Computed values

Sr3P6O6N8 (P-3), electrons by HSE06 + SOC → Seebeck coefficient S at T = 600 K and doping concentration 1e+18 cm⁻³ -549 uV/K, Seebeck coefficient S at T = 600 K and doping concentration 1e+19 cm⁻³ -353 uV/K, Seebeck coefficient S at T = 600 K and doping concentration 1e+20 cm⁻³ -179 uV/K, Seebeck coefficient S at T = 600 K and doping concentration 1e+21 cm⁻³ -87 uV/K
alpha-Ta2C (P-3m1), holes by HSE06 + SOC → Seebeck coefficient S at T = 600 K and doping concentration 1e+18 cm⁻³ -60 uV/K, Seebeck coefficient S at T = 600 K and doping concentration 1e+19 cm⁻³ -60 uV/K, Seebeck coefficient S at T = 600 K and doping concentration 1e+20 cm⁻³ -61 uV/K, Seebeck coefficient S at T = 600 K and doping concentration 1e+21 cm⁻³ -55 uV/K
ordered PbZr0.5Ti0.5O3 (Cm, no. 8), electrons by r²SCAN + SOC → Seebeck coefficient S at T = 600 K and doping concentration 1e+18 cm⁻³ -653 uV/K, Seebeck coefficient S at T = 600 K and doping concentration 1e+19 cm⁻³ -456 uV/K, Seebeck coefficient S at T = 600 K and doping concentration 1e+20 cm⁻³ -269 uV/K, Seebeck coefficient S at T = 600 K and doping concentration 1e+21 cm⁻³ -130 uV/K
NdPdAs (P6_3/mmc, no. 194), electrons by HSE06 hybrid DFT → Seebeck coefficient S at T = 600 K and doping concentration 1e+18 cm⁻³ -14 uV/K, Seebeck coefficient S at T = 600 K and doping concentration 1e+19 cm⁻³ -14 uV/K, Seebeck coefficient S at T = 600 K and doping concentration 1e+20 cm⁻³ -18 uV/K, Seebeck coefficient S at T = 600 K and doping concentration 1e+21 cm⁻³ -42 uV/K
CsSb(PO4)2 (P-3, no. 147), holes by r²SCAN + SOC → Seebeck coefficient S at T = 600 K and doping concentration 1e+18 cm⁻³ 810 uV/K, Seebeck coefficient S at T = 600 K and doping concentration 1e+19 cm⁻³ 612 uV/K, Seebeck coefficient S at T = 600 K and doping concentration 1e+20 cm⁻³ 414 uV/K, Seebeck coefficient S at T = 600 K and doping concentration 1e+21 cm⁻³ 217 uV/K
Nb5Ga13 (Cmmm), electrons by r²SCAN + SOC (remark: The undoped crystal's own electrons and holes change the coefficient by 10 μV/K or more up to 10²¹ per cm³ at 300 K, up to 10²¹ at 600 K and up to 10²¹ at 900 K, and the second set's often at heavier doping and lower temperature too. Those values, of which some even have their sign reversed, hang on the overlap, and on giving electrons and holes the same relaxation time. HSE06 gives these bands no gap) → Seebeck coefficient S at T = 600 K and doping concentration 1e+18 cm⁻³ 22 uV/K, Seebeck coefficient S at T = 600 K and doping concentration 1e+19 cm⁻³ 22 uV/K, Seebeck coefficient S at T = 600 K and doping concentration 1e+20 cm⁻³ 22 uV/K, Seebeck coefficient S at T = 600 K and doping concentration 1e+21 cm⁻³ 22 uV/K
NiAs-type magnesium telluride (P6_3/mmc, no. 194), electrons by HSE06 + SOC → Seebeck coefficient S at T = 600 K and doping concentration 1e+18 cm⁻³ -480 uV/K, Seebeck coefficient S at T = 600 K and doping concentration 1e+19 cm⁻³ -285 uV/K, Seebeck coefficient S at T = 600 K and doping concentration 1e+20 cm⁻³ -114 uV/K
magnesium aluminate spinel, holes by HSE06 + SOC → Seebeck coefficient S at T = 600 K and doping concentration 1e+18 cm⁻³ 868 uV/K, Seebeck coefficient S at T = 600 K and doping concentration 1e+19 cm⁻³ 670 uV/K, Seebeck coefficient S at T = 600 K and doping concentration 1e+20 cm⁻³ 471 uV/K, Seebeck coefficient S at T = 600 K and doping concentration 1e+21 cm⁻³ 273 uV/K
Ge4SiS6 (Cc, no. 9), electrons by r²SCAN + SOC → Seebeck coefficient S at T = 600 K and doping concentration 1e+18 cm⁻³ -663 uV/K, Seebeck coefficient S at T = 600 K and doping concentration 1e+19 cm⁻³ -465 uV/K, Seebeck coefficient S at T = 600 K and doping concentration 1e+20 cm⁻³ -269 uV/K, Seebeck coefficient S at T = 600 K and doping concentration 1e+21 cm⁻³ -97 uV/K
YBiS3 (P21/m), electrons by HSE06 + SOC → Seebeck coefficient S at T = 600 K and doping concentration 1e+18 cm⁻³ -658 uV/K, Seebeck coefficient S at T = 600 K and doping concentration 1e+19 cm⁻³ -460 uV/K, Seebeck coefficient S at T = 600 K and doping concentration 1e+20 cm⁻³ -265 uV/K, Seebeck coefficient S at T = 600 K and doping concentration 1e+21 cm⁻³ -86 uV/K
SrHf(BO3)2 (R-3, no. 148), holes by r²SCAN + SOC → Seebeck coefficient S at T = 600 K and doping concentration 1e+18 cm⁻³ 779 uV/K, Seebeck coefficient S at T = 600 K and doping concentration 1e+19 cm⁻³ 580 uV/K, Seebeck coefficient S at T = 600 K and doping concentration 1e+20 cm⁻³ 383 uV/K, Seebeck coefficient S at T = 600 K and doping concentration 1e+21 cm⁻³ 191 uV/K
barium ditelluride (Pnma, no. 62), electrons by HSE06 + SOC → Seebeck coefficient S at T = 600 K and doping concentration 1e+18 cm⁻³ -583 uV/K, Seebeck coefficient S at T = 600 K and doping concentration 1e+19 cm⁻³ -394 uV/K, Seebeck coefficient S at T = 600 K and doping concentration 1e+20 cm⁻³ -201 uV/K, Seebeck coefficient S at T = 600 K and doping concentration 1e+21 cm⁻³ -52 uV/K
Ba2AgSi3 (Fddd, no. 70), holes by HSE06 + SOC → Seebeck coefficient S at T = 600 K and doping concentration 1e+18 cm⁻³ -36 uV/K, Seebeck coefficient S at T = 600 K and doping concentration 1e+19 cm⁻³ 9 uV/K, Seebeck coefficient S at T = 600 K and doping concentration 1e+20 cm⁻³ 202 uV/K, Seebeck coefficient S at T = 600 K and doping concentration 1e+21 cm⁻³ 72 uV/K
Ca3MoO6 (C2/m, no. 12), holes by HSE06 + SOC (remark: The holes are so heavy that they may hop rather than move in bands, which the calculation assumes) → Seebeck coefficient S at T = 600 K and doping concentration 1e+18 cm⁻³ 857 uV/K, Seebeck coefficient S at T = 600 K and doping concentration 1e+19 cm⁻³ 658 uV/K, Seebeck coefficient S at T = 600 K and doping concentration 1e+20 cm⁻³ 460 uV/K, Seebeck coefficient S at T = 600 K and doping concentration 1e+21 cm⁻³ 261 uV/K
1T-zirconium disulfide, holes by r²SCAN + SOC (remark: The undoped crystal's own electrons and holes change the coefficient by 10 μV/K or more up to 10¹⁸ per cm³ at 900 K, and the second set's often at heavier doping and lower temperature too. Those values hang on the gap, and on giving electrons and holes the same relaxation time. r2SCAN usually makes a gap too narrow. HSE06 gives these bands a gap of 1.66 eV) → Seebeck coefficient S at T = 600 K and doping concentration 1e+18 cm⁻³ 647 uV/K, Seebeck coefficient S at T = 600 K and doping concentration 1e+19 cm⁻³ 449 uV/K, Seebeck coefficient S at T = 600 K and doping concentration 1e+20 cm⁻³ 252 uV/K, Seebeck coefficient S at T = 600 K and doping concentration 1e+21 cm⁻³ 91 uV/K
CdSe (R3m), electrons by HSE06 + SOC → Seebeck coefficient S at T = 600 K and doping concentration 1e+18 cm⁻³ -309 uV/K, Seebeck coefficient S at T = 600 K and doping concentration 1e+19 cm⁻³ -135 uV/K